Computed values

We ran PBEsol on hexagonal WO3 in P6/mmm (remark: doubtful: it includes the strain energy of another functional's geometry) and found that its total-energy difference E − E_Pbca is 32.98 meV per atom.

When HfO2 in P42/nmc is calculated with MACE-MPA-0+D3(BJ) (machine-learned potential), the total-energy difference E − E_Pbca is 28.52 meV per atom.

We ran PW91 on CdSb in Pmmm (remark: doubtful: it includes the strain energy of another functional's geometry) and found that its total-energy difference E − E_Pbca is 153.0 meV per atom.